amorphous In-Zn oxide (In:Zn = 1:2), O atom (bonded to 1 In and 3 Zn; 3.76 Å from the defect) (the higher in coupling of 2 such) at an O vacancy (charge 0; the missing O was bonded to 1 In and 3 Zn; nearest metals Zn at 1.7 Å, In at 2.4 Å, Zn at 2.4 Å, Zn at 2.7 Å and Zn at 3.0 Å); DFT-r2SCAN (remark: such values missed their lab check; a learned potential made the glass); oxygen-17 quadrupolar coupling C_Q 2.79 MHz; quadrupolar asymmetry parameter ηQ 0.59